First-principles data

Within HSE06 hybrid DFT, Sn2SiGeO8 (I-4m2) is found to have a Voigt–Reuss–Hill shear modulus of 87.40 GPa, an isotropic Young's modulus in the Voigt–Reuss–Hill (VRH) scheme of 231.5 GPa, a stiffness matrix element C11 of 380.1 GPa, a stiffness matrix element C12 of 88.04 GPa, a stiffness matrix element C13 of 153.0 GPa and a stiffness matrix element C33 of 450.4 GPa.
The (0001) surface of Pd (R-3m) (13.6 Å thick) was studied in r2SCAN meta-GGA, where its vacuum work function equals 5.2 eV. Experiment gives Pd (Fm-3m) a work function of 4.98 eV (mean value over faces).
Na3NbSe4 (I-43m) was studied in PET-OMAD-S (machine-learned potential), where its lowest optical phonon frequency at Γ (imaginary shown as negative) equals 67.84 cm^-1.
Neutral Ag on the Pt site in Y2PtAg (P4/mmm) (32-atom host supercell, chemical potentials taken from the elemental phases) was studied in r2SCAN meta-GGA, where its E_form equals 1.9 eV.
The (110) surface of SnAu (Pm-3m) (9.9 Å thick) was studied in PBEsol+SOC, where its D(E) averaged from about 0.2 eV below to about 0.2 eV above E_F equals 0.463 states/eV per atom.
The (110) surface of CoPd4Al5 (P4/mmm) (6.3 Å thick) was studied in HSE06 hybrid DFT, where its calculated band gap E_g equals 0.0 eV.
The (001) surface of Au8CuIn2 (Immm) (11.8 Å thick) was studied in r2SCAN meta-GGA, where its vacuum work function equals 4.6 eV.
Mo6NiRh (Pm-3) was studied in DFT (PBEsol), where its bulk modulus B_0 equals 277 GPa.
Within r2SCAN0, Ba3Tb2O5Cl2 (I4/mmm) (remark: doubtful) is found to have a calculated width of the largest electronic gap close to E_F of 4.326 eV.
A Cl substitutional on B (site 2 of 3) in YB4 (P4/mbm) (site fraction 1/32) was studied in DFT (PBEsol), where its D(E) averaged from about 0.4 eV below to about 0.4 eV above E_F equals 0.161 states/eV per atom.
Within HSE06 hybrid DFT, O substituting for N (site 1 of 3) in Mg2TiSiN4 (Pmn21) (1 in 16) is found to have a substitution energy of -2.0 eV.
Within r2SCAN+SOC, a neutral B vacancy (site 3 of 3) in Ta2NbMoB4 (Amm2) (24-atom cell, from the pure elements) (remark: doubtful: it includes the strain energy of another functional's geometry) is found to have an E_form of 2.2 eV.
A (110) thin film of RbScO2 (slab thickness of about 10 Å, indexed in the ordered cell, Rb atoms nearest the surface replaced with Na) was studied in DFT (PBEsol), where its E_vac − E_CBM equals 1.9 eV.
Neutral As on the Si site (site 2 of 3) in a sheet of SiAs (36-atom simulation cell, As-rich chemical potentials) was studied in r2SCAN+D4, where its E_form equals 1.2 eV.
Within TM, LaIrAl (P-62m) (remark: doubtful: it includes the strain energy of another functional's geometry) is found to have a formation energy of -0.7 eV/atom.
Within vdW-DF-cx, Co2Cu5 (R-3m) is found to have a D(E) averaged from about 0.4 eV below to about 0.4 eV above E_F of 0.544 states/eV per atom, an electron spin polarization in an energy window around E_F of -39.63 % and a largest local magnetic moment (spin contribution) of 1.572 μ_B.
The (11-20) surface of CoPt2Ni4 (R3m) (3.9 Å thick) was studied in r2SCAN meta-GGA, where its calculated band gap E_g equals 0.0 eV.
The (100) surface of K2PdTe2 (Immm) (10.0 Å thick) was studied in r2SCAN meta-GGA, where its calculated band gap E_g equals 0.0 eV.
The (100) surface of LiFeN (Pmn21) (5.7 Å thick) was studied in DFT (PBEsol), where its surface energy σ equals 1.9 J m⁻².
A Zn substitutional on Ga in CoGaSn (F-43m) (site fraction 1/8) was studied in rev-vdW-DF2 (remark: doubtful: it includes the strain energy of another functional's geometry), where its substitution energy equals 0.2 eV.
Within DFT (PBEsol), K2PtAs2 (Cmcm) (remark: doubtful: the gap is so narrow that the bands may be crossed or inverted) is found to have a calculated band gap E_g of 0.0 eV.
A neutral Ca vacancy (next to 6 Ge) in CaInGe (P63/mmc) (36-atom cell, from the pure elements) was studied in PET-OMat-S (machine-learned potential), where its E_form equals 2.4 eV.
Within DFT (PBEsol), a (010) thin film of Hf5TaC6 (slab thickness ca. 15 Å, Miller indices {110} in the underlying cubic lattice, Si substitution at the outermost C positions) is found to have a nearest-neighbor distance averaged over all atoms of 2.254 Å, a vertical height h between the lowest and highest atoms of 14.72 Å and a distance from a substituent to the closest unsubstituted atom of the slab of 2.527 Å.
Within r2SCAN meta-GGA, a neutral P vacancy in KNa2PO3S (Cm) (cell size N_atoms = 32) is found to have a calculated width of the largest electronic gap close to E_F of 3.369 eV and a calculated HOMO-LUMO energy gap ΔE_HL of 0.541 eV.
The (110) surface of TaRhAl2 (P4/mmm) (16.5 Å thick) was studied in r2SCAN+SOC, where its D(E) averaged from about 0.2 eV below to about 0.2 eV above E_F equals 0.427 states/eV per atom.
A Mg substitutional on Sn in Pt2Zn3Sn2 (P63/mmc) (site fraction 1/12) was studied in r2SCAN+rVV10, where its substitution energy equals -0.3 eV.
The (10-10) surface of RhPdO2 (R-3m) (4.4 Å thick) was studied in r2SCAN meta-GGA, where its vacuum work function equals 5.8 eV.
A neutral Nb vacancy in Nb2Al (I4/mcm) (24-atom simulation cell, Nb-rich chemical potentials) was studied in WC (remark: doubtful: it includes the strain energy of another functional's geometry), where its E_form equals 3.1 eV.
Within r2SCAN meta-GGA, neutral Ti on the Co site in Ti13Co2 (P-1) (30-atom simulation cell, Ti-rich chemical potentials) is found to have an E_form of 1.2 eV.
An Au substitutional on Pd in BaLaPd2Ga2 (P-3m1) (site fraction 1/8) was studied in DFT (PBEsol), where its D(E) averaged from about 0.4 eV below to about 0.4 eV above E_F equals 0.780 states/eV per atom.
Within HSE06 hybrid DFT, a Cd substitutional on Al (site 1 of 5) in InAl5AsSb5 (P3m1) (site fraction 1/20) (remark: doubtful) is found to have a calculated width of the largest electronic gap close to E_F of 0.895 eV, a total spin moment m_s of the cell of 0.000 μ_B and a largest local magnetic moment (spin contribution) of 0.000 μ_B.
Within HSE06 hybrid DFT, a K substitutional on Na in NaC2O2 (P21/c) (site fraction 1/8) is found to have a calculated width of the largest electronic gap close to E_F of 4.061 eV and a calculated HOMO-LUMO energy gap ΔE_HL of 4.061 eV.